Relaxed structures from a DFT study of Ni(cyclo[CCHCHCHCH])(NO) adsorbed on Ni/Si-terminated NiSi(010) (axes b < a < c)

They can include metastable forms and reference structures, such as a clean host or a free molecule. Learned potentials proposed many of the starting structures, and made any amorphous part.

A slab (C5H4NNi41OSi40), relaxed in rev-vdW-DF2 with the first 32 atoms held:
92
Lattice="11.2008 0 0 -5.6004 10.3126 0 0 0 25" pbc="T T F"
Ni 1.742 0.04 6
Ni 7.342 0.04 6
Si -0.473 0.931 6
Si 5.128 0.931 6
Ni 1.058 2.618 6
Ni 6.659 2.618 6
Si 3.273 3.509 6
Si 8.873 3.509 6
Ni 1.742 5.196 6
Ni 7.343 5.196 6
Si -0.473 6.087 6
Si 5.128 6.087 6
Ni 1.058 7.774 6
Ni 6.659 7.774 6
Si -2.328 8.666 6
Si 3.273 8.666 6
Si 2.328 1.647 7.682
Si 7.928 1.647 7.682
Ni -1.058 2.538 7.682
Ni 4.542 2.538 7.682
Si 0.473 4.225 7.682
Si 6.073 4.225 7.682
Ni -1.742 5.117 7.682
Ni 3.858 5.117 7.682
Si -3.273 6.803 7.682
Si 2.328 6.803 7.682
Ni -1.058 7.695 7.682
Ni 4.542 7.695 7.682
Si 0.473 9.382 7.682
Si 6.073 9.382 7.682
Ni -1.742 10.273 7.682
Ni 3.858 10.273 7.682
Si 5.123 0.958 9.341
Ni 6.662 2.642 9.341
Ni 1.753 5.197 9.343
Si -0.447 6.076 9.332
Si 5.144 6.099 9.347
Ni 6.647 7.79 9.344
Si -2.352 8.672 9.332
Ni 1.733 0.055 9.382
Ni 7.337 0.058 9.398
Si -0.463 0.961 9.356
Ni 1.057 2.635 9.358
Si 3.288 3.513 9.36
Si 8.9 3.503 9.38
Ni 7.357 5.192 9.356
Ni 1.064 7.777 9.371
Si 3.266 8.67 9.356
Si 2.354 1.69 11.018
Si 7.968 1.711 11.016
Si 0.466 4.222 11.037
Ni -1.711 5.12 11.017
Ni 3.892 5.127 11.005
Si -3.261 6.8 11.002
Si 2.36 6.782 11.03
Ni -1.086 7.651 10.986
Si 0.356 9.363 10.972
Si 6.052 9.366 11.041
Ni -1.764 10.27 10.994
Ni 3.895 10.272 10.997
Ni -1.07 2.517 11.145
Ni 4.552 2.548 11.075
Si 6.096 4.217 11.06
Ni 4.512 7.708 11.067
Ni 7.275 0.061 12.357
Ni 1.844 0.05 12.489
Ni 1.078 7.825 12.502
Si 5.105 0.903 12.638
Ni 6.699 2.647 12.648
Ni 1.088 2.665 12.578
Ni 1.719 5.248 12.578
Ni 7.349 5.281 12.582
Si 5.208 6.086 12.647
Ni 6.692 7.798 12.554
Si -0.255 0.826 12.738
Si 3.189 3.536 12.662
Si -0.412 6.101 12.708
Si -2.366 8.582 12.677
Si 3.206 8.756 12.716
Si 8.867 3.648 12.752
Ni 8.732 1.53 13.593
N 10.056 0.249 14.145
O 4.041 9.18 14.176
C 5.865 1.447 14.253
C 7.095 0.775 14.741
H 5.104 3.514 14.69
C 5.89 2.767 14.805
H 1.576 10.006 14.865
C 7.766 1.709 15.621
C 7.018 2.896 15.662
H 7.264 3.785 16.24
H 8.607 1.457 16.264

A slab (C5H4NNi41OSi40), relaxed in rev-vdW-DF2 with the first 32 atoms held:
92
Lattice="11.2008 0 0 -5.6004 10.3126 0 0 0 25" pbc="T T F"
Ni 1.742 0.04 6
Ni 7.342 0.04 6
Si -0.473 0.931 6
Si 5.128 0.931 6
Ni 1.058 2.618 6
Ni 6.659 2.618 6
Si 3.273 3.509 6
Si 8.873 3.509 6
Ni 1.742 5.196 6
Ni 7.343 5.196 6
Si -0.473 6.087 6
Si 5.128 6.087 6
Ni 1.058 7.774 6
Ni 6.659 7.774 6
Si -2.328 8.666 6
Si 3.273 8.666 6
Si 2.328 1.647 7.682
Si 7.928 1.647 7.682
Ni -1.058 2.538 7.682
Ni 4.542 2.538 7.682
Si 0.473 4.225 7.682
Si 6.073 4.225 7.682
Ni -1.742 5.117 7.682
Ni 3.858 5.117 7.682
Si -3.273 6.803 7.682
Si 2.328 6.803 7.682
Ni -1.058 7.695 7.682
Ni 4.542 7.695 7.682
Si 0.473 9.382 7.682
Si 6.073 9.382 7.682
Ni -1.742 10.273 7.682
Ni 3.858 10.273 7.682
Si -0.478 0.934 9.349
Ni 1.051 2.629 9.344
Ni 6.643 2.623 9.338
Si 8.855 3.503 9.345
Si -0.454 6.078 9.331
Si -2.326 8.688 9.343
Si 3.275 8.686 9.348
Ni 1.751 0.055 9.363
Ni 7.349 0.053 9.353
Si 5.103 0.938 9.363
Si 3.26 3.517 9.352
Ni 1.738 5.2 9.386
Ni 7.338 5.202 9.397
Si 5.144 6.096 9.353
Ni 1.062 7.787 9.352
Ni 6.674 7.79 9.387
Si 2.323 1.645 11.04
Si 7.932 1.635 11.02
Ni -1.081 2.509 11.015
Ni 4.499 2.533 11.033
Si 6.017 4.197 11.03
Ni -1.726 5.092 11.001
Ni 3.881 5.129 11.049
Si -3.164 6.828 11.028
Si 2.374 6.816 10.992
Ni -1.043 7.687 10.972
Ni 4.533 7.706 11.018
Si 0.429 9.431 10.983
Si 6.04 9.422 11.016
Si 0.439 4.193 11.055
Ni -1.729 10.268 11.097
Ni 3.884 10.275 11.068
Ni 1.024 7.853 12.45
Ni 6.742 7.869 12.45
Ni 7.351 0.042 12.536
Ni 7.314 5.24 12.469
Ni 1.728 5.275 12.545
Ni 1.742 0.066 12.568
Ni 1.048 2.637 12.588
Ni 6.651 2.638 12.556
Si 8.754 3.488 12.607
Si -0.409 6.076 12.632
Si -0.39 0.908 12.716
Si 5.212 0.923 12.682
Si 3.146 3.518 12.652
Si 5.24 6.197 12.665
Si 3.216 8.596 12.717
Si -2.336 8.655 12.781
N 3.42 7.492 14.111
O 4.502 6.582 14.179
C -1.327 7.933 14.215
C -1.174 6.436 14.372
Ni 1.77 6.897 14.536
H -2.098 5.87 14.565
C -0.418 8.538 15.066
H -0.255 9.611 15.158
C -0.072 6.266 15.371
C 0.329 7.539 15.815
H 0.112 5.321 15.884
H 0.92 7.76 16.708

A slab (C5H4NNi41OSi40), relaxed in rev-vdW-DF2 with the first 32 atoms held:
92
Lattice="11.2008 0 0 -5.6004 10.3126 0 0 0 25" pbc="T T F"
Ni 1.742 0.04 6
Ni 7.342 0.04 6
Si -0.473 0.931 6
Si 5.128 0.931 6
Ni 1.058 2.618 6
Ni 6.659 2.618 6
Si 3.273 3.509 6
Si 8.873 3.509 6
Ni 1.742 5.196 6
Ni 7.343 5.196 6
Si -0.473 6.087 6
Si 5.128 6.087 6
Ni 1.058 7.774 6
Ni 6.659 7.774 6
Si -2.328 8.666 6
Si 3.273 8.666 6
Si 2.328 1.647 7.682
Si 7.928 1.647 7.682
Ni -1.058 2.538 7.682
Ni 4.542 2.538 7.682
Si 0.473 4.225 7.682
Si 6.073 4.225 7.682
Ni -1.742 5.117 7.682
Ni 3.858 5.117 7.682
Si -3.273 6.803 7.682
Si 2.328 6.803 7.682
Ni -1.058 7.695 7.682
Ni 4.542 7.695 7.682
Si 0.473 9.382 7.682
Si 6.073 9.382 7.682
Ni -1.742 10.273 7.682
Ni 3.858 10.273 7.682
Ni 7.331 0.044 9.35
Si -0.452 0.929 9.326
Si 8.794 3.496 9.3
Ni 1.766 5.203 9.345
Si -0.439 6.12 9.305
Ni 1.068 7.809 9.336
Ni 1.758 0.048 9.39
Si 5.096 0.935 9.411
Ni 1.09 2.598 9.361
Ni 6.607 2.633 9.371
Si 3.302 3.502 9.376
Ni 7.303 5.217 9.379
Si 5.122 6.11 9.363
Ni 6.674 7.798 9.398
Si -2.307 8.707 9.351
Si 3.274 8.653 9.354
Si 0.35 4.196 10.846
Ni -1.132 2.509 10.945
Ni -1.763 5.104 10.873
Ni -1.039 7.715 10.94
Si 7.915 1.657 11.009
Ni 3.854 5.121 11.043
Si -3.182 6.845 11.021
Si 2.349 6.838 11.019
Si 6.002 9.39 11.023
Ni 3.837 10.284 10.965
Si 2.374 1.638 11.091
Si 6.035 4.25 11.087
Ni 4.519 7.671 11.094
Si 0.516 9.382 11.082
Ni 4.512 2.572 11.165
Ni -1.672 10.265 11.191
Ni 0.953 2.672 12.442
Ni 1.51 5.237 12.356
Ni 7.441 5.253 12.496
Ni 6.672 7.824 12.495
Ni 1.684 0.057 12.554
Ni 7.403 0.128 12.613
Si -0.463 0.903 12.648
Ni 6.765 2.716 12.595
Ni 1.053 7.752 12.613
Si 3.161 8.668 12.631
Si 5.308 0.99 12.715
Si 3.045 3.639 12.71
Si -2.41 8.629 12.744
Si 8.928 3.498 12.757
Si 5.279 6.056 12.759
Si -0.709 5.505 12.876
N -0.463 7.113 13.604
O -1.55 7.998 14.085
C 4.271 5.65 14.284
C 3.49 4.367 14.474
Ni 0.944 6.216 14.556
H 4.083 3.604 15.019
C 3.725 6.62 15.087
H 4.078 7.649 15.165
C 2.31 4.794 15.337
C 2.543 6.116 15.775
H 1.703 4.057 15.866
H 2.101 6.582 16.663

A slab (C5H4NNi41OSi40), relaxed in rev-vdW-DF2 with the first 32 atoms held:
92
Lattice="11.2008 0 0 -5.6004 10.3126 0 0 0 25" pbc="T T F"
Ni 1.742 0.04 6
Ni 7.342 0.04 6
Si -0.473 0.931 6
Si 5.128 0.931 6
Ni 1.058 2.618 6
Ni 6.659 2.618 6
Si 3.273 3.509 6
Si 8.873 3.509 6
Ni 1.742 5.196 6
Ni 7.343 5.196 6
Si -0.473 6.087 6
Si 5.128 6.087 6
Ni 1.058 7.774 6
Ni 6.659 7.774 6
Si -2.328 8.666 6
Si 3.273 8.666 6
Si 2.328 1.647 7.682
Si 7.928 1.647 7.682
Ni -1.058 2.538 7.682
Ni 4.542 2.538 7.682
Si 0.473 4.225 7.682
Si 6.073 4.225 7.682
Ni -1.742 5.117 7.682
Ni 3.858 5.117 7.682
Si -3.273 6.803 7.682
Si 2.328 6.803 7.682
Ni -1.058 7.695 7.682
Ni 4.542 7.695 7.682
Si 0.473 9.382 7.682
Si 6.073 9.382 7.682
Ni -1.742 10.273 7.682
Ni 3.858 10.273 7.682
Si -0.418 0.968 9.307
Ni 6.638 2.639 9.329
Ni 1.754 5.183 9.318
Ni 7.361 5.216 9.347
Si 5.146 6.108 9.335
Si 3.242 8.62 9.337
Ni 1.756 0.048 9.412
Ni 7.322 0.037 9.363
Si 5.101 0.945 9.375
Ni 1.075 2.639 9.379
Si 3.296 3.488 9.371
Si 8.904 3.55 9.357
Si -0.476 6.091 9.367
Ni 1.045 7.783 9.388
Ni 6.665 7.793 9.361
Si -2.313 8.68 9.387
Ni 3.891 10.252 10.813
Si 8.017 1.701 10.88
Si 0.494 4.255 11.044
Si 6.061 4.259 11.001
Ni 3.884 5.106 10.989
Si 2.33 6.727 10.997
Si -3.252 6.785 11.041
Si 6.005 9.352 11.048
Si 2.355 1.674 11.069
Ni 4.532 2.534 11.122
Ni -1.062 2.563 11.077
Ni -1.688 5.12 11.07
Ni -1.068 7.691 11.083
Ni 4.498 7.664 11.075
Si 0.449 9.406 11.08
Ni -1.727 10.283 11.135
Ni 7.56 0.097 12.436
Ni 6.732 2.676 12.415
Ni 1.665 0.082 12.53
Ni 1.117 7.798 12.521
Si -0.459 0.954 12.621
Ni 1.056 2.684 12.583
Ni 1.741 5.25 12.631
Ni 7.376 5.184 12.56
Ni 6.638 7.763 12.56
Si 5.293 0.935 12.693
Si 3.197 3.532 12.724
Si 5.205 5.999 12.704
Si -0.39 6.092 12.736
Si -2.479 8.653 12.675
Si 8.839 3.399 12.847
Si 3.248 8.525 12.772
N 9.235 0.399 13.53
O 3.942 9.36 14.118
Ni 7.985 1.582 14.326
C 5.774 1.103 14.519
H 5.734 3.372 14.657
C 6.164 2.429 14.994
H 0.954 9.416 15.173
C 6.535 0.183 15.315
C 7.096 2.293 16.074
C 7.335 0.899 16.255
H 7.496 3.105 16.676
H 7.995 0.451 16.994

A slab (C5H4NNi41OSi40), relaxed in rev-vdW-DF2 with the first 32 atoms held:
92
Lattice="11.2008 0 0 -5.6004 10.3126 0 0 0 25" pbc="T T F"
Ni 1.742 0.04 6
Ni 7.342 0.04 6
Si -0.473 0.931 6
Si 5.128 0.931 6
Ni 1.058 2.618 6
Ni 6.659 2.618 6
Si 3.273 3.509 6
Si 8.873 3.509 6
Ni 1.742 5.196 6
Ni 7.343 5.196 6
Si -0.473 6.087 6
Si 5.128 6.087 6
Ni 1.058 7.774 6
Ni 6.659 7.774 6
Si -2.328 8.666 6
Si 3.273 8.666 6
Si 2.328 1.647 7.682
Si 7.928 1.647 7.682
Ni -1.058 2.538 7.682
Ni 4.542 2.538 7.682
Si 0.473 4.225 7.682
Si 6.073 4.225 7.682
Ni -1.742 5.117 7.682
Ni 3.858 5.117 7.682
Si -3.273 6.803 7.682
Si 2.328 6.803 7.682
Ni -1.058 7.695 7.682
Ni 4.542 7.695 7.682
Si 0.473 9.382 7.682
Si 6.073 9.382 7.682
Ni -1.742 10.273 7.682
Ni 3.858 10.273 7.682
Si 5.149 0.933 9.316
Si -0.45 0.966 9.342
Ni 6.664 2.648 9.312
Si 3.266 3.528 9.327
Ni 7.356 5.207 9.342
Si -2.36 8.655 9.339
Ni 1.729 0.053 9.404
Ni 7.334 0.06 9.396
Ni 1.069 2.647 9.403
Si 8.903 3.543 9.36
Ni 1.748 5.2 9.36
Si -0.479 6.063 9.356
Si 5.113 6.095 9.373
Ni 1.056 7.756 9.357
Ni 6.641 7.78 9.371
Si 3.253 8.658 9.351
Ni 4.557 2.53 10.934
Ni 3.848 10.3 10.946
Si 2.42 1.699 11.047
Si 7.955 1.763 10.994
Si 6.07 4.236 10.99
Si -3.249 6.76 11.024
Si 2.341 6.767 11.044
Ni -1.076 7.64 11.006
Si 0.393 9.322 10.957
Si 5.972 9.391 11.034
Ni -1.75 10.261 10.975
Ni -1.061 2.562 11.08
Si 0.476 4.248 11.07
Ni -1.698 5.099 11.099
Ni 3.887 5.087 11.073
Ni 4.476 7.707 11.087
Ni 7.271 0.139 12.346
Ni 1.726 0.077 12.445
Ni 1.103 7.85 12.534
Ni 6.655 7.801 12.504
Si 5.155 0.822 12.607
Ni 1.15 2.68 12.566
Ni 6.54 2.688 12.615
Ni 1.784 5.217 12.612
Ni 7.341 5.204 12.553
Si 5.215 6.093 12.634
Si -2.442 8.635 12.594
Si -0.386 0.978 12.69
Si -0.338 6.096 12.722
Si 3.204 8.829 12.725
Si 8.79 3.432 12.77
Si 3.329 3.498 12.781
N 9.667 0.575 14.002
C 4.63 2.701 13.976
Ni 8.184 1.626 14.084
O 3.943 9.424 14.175
C 4.491 1.257 14.409
H 3.493 0.838 14.573
C 5.821 3.174 14.615
H 6.098 4.222 14.714
C 5.557 1.008 15.376
C 6.37 2.123 15.468
H 5.687 0.068 15.91
H 7.157 2.281 16.211
